crystal & symmetry & case & method & result \\
\hline
CdVO3 & No. 63 & - & MACE-MPA-0 (machine-learned potential) & wavenumber of the lowest-lying optical phonon at the Brillouin zone centre (negative if imaginary) 61.24 cm⁻¹ \\
NaBiF2Br2 & P4mm & -1% biaxial strain in the (001) plane & PBE & length of lattice vector a 4.061 angstrom; cell length c 7.308 angstrom; ρ 5.922 g/cc; average nearest-neighbor distance 2.663 angstrom; shortest Na–X distance (X in the first shell) 2.555 angstrom; maximum distance from Na to its first-shell neighbors 2.555 angstrom \\
K6SbPTe8 & No. 38 & - & PBE & cell volume per atom 39.8 Å3/atom \\
Sr2NbZrO6 & P4/mmm & - & PBE & average DOS within approximately ±0.2 eV of the Fermi level 0.230 states/eV per atom; modulus of rigidity (Hill average) 83.63 GPa; VRH-averaged elastic modulus E 214.1 GPa; elastic constant C11 329.7 GPa; elastic constant C12 77.36 GPa; elastic constant C13 81.51 GPa \\
InPbSi & P63/mmc & - & SCAN & cell volume per atom 24.3 Å3/atom \\
YScO3 & R-3c & - & PBEsol & enthalpy of formation -3.57 eV/atom \\
Sc3Ga2AlN6 & No. 8 & - & r²SCAN & hole effective mass (harmonic mean over directions) 0.650 m_e \\
Ga2InPAs2 & No. 119 & - & PBEsol & cell volume per atom 23.5 Å3/atom \\
BiScSeTe2 & - & freestanding sheet & PBEsol & calculated minimum direct band gap 0.701 eV \\
Li2YBiS4 & No. 12 & - & PBE0@PBE & calculated E_g 3.26 eV \\
SrPbSe2 & No. 166 & - & MACE-MPA-0 (machine-learned potential) & cell volume per atom 31.0 Å3/atom \\
MoCrGe2S2 & No. 10 & -3% biaxial strain in the (001) plane & PBEsol & maximum distance from S to its first-shell neighbors 2.344 angstrom; lattice strain perpendicular to the (001) planes 2.880 % \\
RbAlH4 & No. 119 & - & MACE-MPA-0+D3(BJ) (machine-learned potential) & cell volume per atom 16.1 Å3/atom \\
IrCu & R-3m & - & PBEsol & enthalpy of formation 0.12 eV/atom \\
RuCuAl4 & No. 11 & +1.5% uniaxial strain along [001] & PBEsol & maximum distance from Al to its first-shell neighbors 3.117 angstrom \\
Zr3Ag & No. 221 & -0.5% biaxial strain in the (001) plane & MACE-MPA-0 (machine-learned potential) & wavenumber of the lowest-lying optical phonon at the Brillouin zone centre (negative if imaginary) 98.57 cm⁻¹ \\
Fe4PtNi3 & C2/m & - & EAM (force field) & compression modulus 158 GPa \\
ordered Ge0.5Si2.5C & No. 25 & +1% biaxial strain in the (001) plane & GFN1-xTB (tight binding) & strain-induced change in total energy 2.083 meV atom⁻¹; average in-plane normal stress (+ tensile, − compressive) 2.071 GPa \\
InGa3AlN5 & Imm2 & - & SevenNet-0 (machine-learned potential) & cell volume per atom 12.3 Å3/atom \\
YPd2Si2 & I4/mmm & - & PBEsol & cell volume per atom 16.6 Å3/atom \\
VW2MoSi8 & No. 123 & - & PET-OMat-S (machine-learned potential) & wavenumber of the lowest-lying optical phonon at the Brillouin zone centre (negative if imaginary) 84.99 cm⁻¹ \\
ordered Si0.5Ge0.5 & No. 166 & -1% biaxial strain in the (0001) plane & PBEsol & strain-induced change in total energy 2.703 meV atom⁻¹; average in-plane normal stress (+ tensile, − compressive) -2.015 GPa \\
HfTiNb2N4 & No. 10 & -0.75% biaxial strain in the (001) plane & r²SCAN & cell volume per atom 10.6 Å3/atom \\
Ti2SSe2Te & No. 156 & +3% biaxial strain in the (0001) plane & rev-vdW-DF2 & length of lattice vector a 3.587 angstrom; cell length c 12.60 angstrom; ρ 4.891 g/cc; average nearest-neighbor distance 2.585 angstrom; shortest Te–X distance (X in the first shell) 2.816 angstrom; maximum distance from Te to its first-shell neighbors 2.816 angstrom \\